DFT results

Task: estimate the r2SCAN result for MnNaO₄ (P2₁/c).
Answer: electron effective mass m* along a direction tilted 14° from the reciprocal axis a* 4.4 m₀, electron effective mass m_e* at 14° from c 5.2 m₀ and b-axis electron effective mass 8.2 m₀

Q: What does r²SCAN+rVV10 give for BeLiCsCl₄ (P2₁/m)?
A: The b-axis electron effective mass is 0.41 m₀, the electron effective mass along an axis tilted 19 degrees from [101] is 0.42 m₀ and the electron effective mass along an axis tilted 8 degrees from [101̄] is 0.44 m₀.

Task: estimate the r2SCAN result for KLaC₂O₆ (C2/c).
Answer: electron effective mass m* along a direction tilted 17° from the reciprocal axis a* 2.3 m₀, b-axis electron effective mass 2.4 m₀ and electron effective mass m_e* at 17° from c 43 m₀

Task: estimate the r²SCAN+rVV10 result for Na2CeAcSe4 (P2/m).
Answer: b-axis electron effective mass 9.1 m₀ and c-axis electron effective mass 23 m₀